Calculated properties

Formula, Symmetry, Functional, Result
Zn2AsI, I-42d, r2SCAN meta-GGA, non-SOC r2SCAN band gap 1.86 eV
PdV2O6, C2/c, r2SCAN shifted to the HSE06 gap, RI (long-wavelength limit) 2.37; ion-clamped dielectric constant 5.62; real part of the complex refractive index at 589 nm 2.58; birefringence Δn at long wavelengths 0.408; birefringence (λ = 589 nm) 0.536; absorption threshold for vertical transitions at α = 1 μm⁻¹ 2.57 eV
CaY2Au4Al, R-3m, r2SCAN meta-GGA, Im ε_inter at ħω = 0.5 eV 71; Im ε_inter at ħω = 0.75 eV 60; Im ε_inter at ħω = 1 eV 49; Im ε_inter at ħω = 1.25 eV 37; Im ε_inter at ħω = 1.5 eV 23; Im ε_inter at ħω = 2 eV 16
MnSn2O2Br2, C2/m, r2SCAN+U+rVV10, average Bader volume of Mn 11.0 Å³; average Bader volume of Sn 23.6 Å³; average Bader volume of O 13.5 Å³; average Bader volume of Br 32.2 Å³